Calculated properties

According to DFT-PBEsol, tetragonal TiHfSr$_2$O$_6$ [P4/mmm] (+1.5% uniaxial strain along [110], other dimensions held) has a mean nearest-neighbour distance of 2.149 angstrom, a smallest first-neighbour distance of hafnium of 2.016 angstrom and a longest Hf bond length in the first coordination shell of 2.083 angstrom.
According to DFT-r2SCAN, tetragonal Al$_3$Rh [P4/mmm] (remark: without LO-TO splitting) has an ω$_{max}$(Γ) of 322 cm-1.
According to DFT-PBEsol, TbAl4 [Imma] (-3% biaxial strain in the (001) plane) has a longest Al bond length in the first coordination shell of 3.138 angstrom and an ε$_⊥$ (normal to the (001) plane) of 1.769 %.
According to BLYP+SOC, an ultrathin sheet of Sn$_3$PbO$_4$ (remark: doubtful) has a conduction band minimum below the vacuum level of 2.6 eV.
At the r2SCAN+D3(BJ) level, tetragonal Au$_5$HCl$_4$ [I4/mmm] (remark: doubtful: the gap is so narrow that the bands may be inverted) shows a CBM effective mass of 0.50 m₀.
According to rev-vdW-DF2, WMoSb2I2 [P-6m2] has an enthalpy of formation of 0.3 eV atom⁻¹.
At the DFT-PBEsol level, a sheet of WMo2S6 shows a VBM depth below vacuum of 5.9 eV.
At the CHGNet 0.3.0 (machine-learned potential) level, hexagonal SnFe$_6$As [P-6m2] (-3% biaxial strain in the (0001) plane) shows an elastic strain energy of 10.80 meV atom⁻¹ and a mean in-plane normal stress in the tension-positive convention of -4.833 GPa.